optB88-vdW//rev-vdW-DF2 predicts that the formation of Ir(CH3CH(CH2)CH3)F5* and Al(CH3CH(CH2)CH3)2F* from IrF5* and Al(CH3CH(CH2)CH3)3F* on the Al/Ir-terminated IrAl(110) slab (remark: the same calculation in rev-vdW-DF2 missed its lab check; a bond is so stretched that an adsorbate may be little more than its pieces; the barrier may be far too high, as the path may not begin at the reactant's lowest pose; the path may not begin at the reactant's pose; only an estimate, as no saddle converged) has a transition-state energy relative to the separately adsorbed reactants of 1.05 eV.
r2SCAN+rVV10//rev-vdW-DF2 predicts that the reaction MoH2(EtCp)2* + O* → MoH2(cyclo[C(CHCH3)CHCHCHCH])(EtCp)* + OH* on Mo(110) precovered with 9.1 O per nm² (slab area 1.75 × 10⁻¹⁴ cm² per cell) (remark: the same calculation in rev-vdW-DF2 missed its lab check on clean surfaces' barriers; an adsorbate's ring lies on the surface, and has nearly left its metal; a lower minimum lies just before the saddle) has a transition-state energy relative to the separately adsorbed reactants of 1.28 eV.
rev-vdW-DF2 predicts that the reaction Al(N(CH3)2)2* + Ti(CH3)Cl3* → Al(N(CH3)2)2Cl* + Ti(CH3)Cl2* on Al-terminated Al3Ti(110) (remark: this method missed its lab check) has a transition-state energy relative to the separately adsorbed reactants of 0.59 eV.
rev-vdW-DF2 predicts that the reaction Ni(tmeda)Cl2* + AlCl2* → Ni(tmeda)Cl* + AlCl3* on Al-terminated Ni2Al3(10-11) (tmeda: tetramethylethylenediamine) (remark: this method missed its lab check) has a transition-state energy relative to the separately adsorbed reactants of 0.24 eV.
rev-vdW-DF2 predicts that Ta(CH3)3Cl2* + Si* → Ta(CH3)3Cl* + SiCl* on TaSi2(10-12) (Si termination, precovered with 11.8 Si per nm²) (slab area 1.53 × 10⁻¹⁴ cm² per cell) (remark: this method missed its lab check on clean surfaces' barriers; the surface itself rearranges; the saddle has no imaginary mode on a rigid slab; the barrier may be too low, as DFT didn't follow the whole path; DFT didn't follow the whole path) has a transition-state energy relative to the separately adsorbed reactants of 1.07 eV.
RPBE//rev-vdW-DF2 predicts that the reaction Ti(N(CH3)2)2Cl2* + H* → Ti(N(CH3)2)2Cl* + HCl* on Si/Ti-terminated Ti5Si3(0001) (remark: the program warned about an electronic state; the path's real top is probably higher; probably too high; only an estimate, as no saddle converged) has a transition-state energy relative to the separately adsorbed reactants of 2.62 eV.
optB88-vdW//rev-vdW-DF2 gives the reaction Ni(tmeda)Cl2* + H* → Ni(tmeda)Cl* + HCl* on Al/Ni-terminated NiAl(110) precovered with 11.0 H per nm² (1.64 nm² cell, tmeda: tetramethylethylenediamine) (remark: the same calculation in rev-vdW-DF2 missed its lab check on clean surfaces' barriers) a transition-state energy relative to the separately adsorbed reactants of 1.33 eV.
optB88-vdW//rev-vdW-DF2 predicts that the reaction Al(N(CH3)2)2* + CuI* → Al(N(CH3)2)2I* + Cu* on Al/Cu-terminated η2-CuAl(001) (axes b < c < a) (remark: the same calculation in rev-vdW-DF2 missed its lab check) has a transition-state energy relative to the separately adsorbed reactants of 0.77 eV.
rev-vdW-DF2 predicts that the reaction Sc(Me-amd)Cp2* + H* → ScCp2* + HMe-amd* on Al/Sc-terminated Al3Sc(111) precovered with 6.9 H per nm² (2.03 nm² cell, HMe-amd: N,N'-dimethylacetamidine, Me-amd: N,N'-dimethylacetamidinate) (remark: this method missed its lab check on clean surfaces' barriers; the layer rearranges into a higher form than its reference, and a lower one may exist; the search may have missed a lower arrangement of the layer; only an estimate, as no saddle converged) has a transition-state energy relative to the separately adsorbed reactants of 2.29 eV.
rev-vdW-DF2 gives the reaction Al(CH3CH(CH2)CH3)3F* + ZrF3* → Al(CH3CH(CH2)CH3)2F* + Zr(CH3CH(CH2)CH3)F3* on Al-terminated D023-ZrAl3(110) (remark: this method missed its lab check; the barrier may be too low, as DFT didn't follow the whole path) a transition-state energy relative to the separately adsorbed reactants of 0.31 eV.
optB88-vdW//rev-vdW-DF2 predicts that the reaction Ir(EtCp)(cod)* + O* → Ir(cyclo[C(CH2CH2)CHCHCHCH])(cod)* + OH* on Ir(100) (cod: 1,5-cyclooctadiene) (remark: the same calculation in rev-vdW-DF2 missed its lab check; a lower path, on which other bonds change too, may exist) has a transition-state energy relative to the separately adsorbed reactants of 1.11 eV.
r2SCAN+rVV10//rev-vdW-DF2 predicts that the reaction ZrCpCl3* + SiH3* → ZrCpCl2* + SiH3Cl* on Si-terminated ZrSi2(021) (axes c < a < b) (remark: the same calculation in rev-vdW-DF2 missed its lab check) has a transition-state energy relative to the separately adsorbed reactants of 1.17 eV.
rev-vdW-DF2 predicts that the reaction Ru(CH3)Cp(CO)2* + H* → RuCp(CO)2* + CH4* on Ru(0001) precovered with 10.1 H per nm² (slab area 1.59 × 10⁻¹⁴ cm² per cell) (remark: this method missed its lab check on clean surfaces' barriers; the search may have missed a lower arrangement of the layer) has a transition-state energy relative to the separately adsorbed reactants of 1.17 eV.
r2SCAN+rVV10//rev-vdW-DF2 predicts that the reaction Si2H6* + Cl* → SiH3SiH2* + HCl* on Si-terminated tetragonal MoSi2(112) precovered with 8.1 Cl per nm² (slab area 1.24 × 10⁻¹⁴ cm² per cell) (remark: the same calculation in rev-vdW-DF2 missed its lab check on clean surfaces' barriers; the surface itself rearranges; the layer has a lower arrangement that the search missed; the barrier may be too high, as the path starts above the reactants' lowest state; the layer rearranges into a higher form than its reference, and a lower one may exist; may include a further rebuilding of the surface) has a transition-state energy relative to the separately adsorbed reactants of 2.10 eV.
RPBE//rev-vdW-DF2 predicts that the reaction Rh(Me-amd)(CO)2* + O* → Rh(Me-amd)(CO)* + CO2* on Rh(111) precovered with 10.2 O per nm² (1.57 nm² cell, Me-amd: N,N'-dimethylacetamidinate) (remark: the barrier may be too high, as the path starts above the reactants' lowest state; the barrier may be too low, as DFT didn't follow the whole path; a lower path may have been missed; DFT didn't follow the whole path) has a transition-state energy relative to the separately adsorbed reactants of 1.12 eV.
r2SCAN+rVV10//rev-vdW-DF2 gives the reaction HfCp2Cl2* + Si* → HfCp2Cl* + SiCl* on Si-terminated HfSi(210) (axes b < c < a) (remark: the same calculation in rev-vdW-DF2 missed its lab check; only an estimate, as no saddle converged) a transition-state energy relative to the separately adsorbed reactants of 0.77 eV.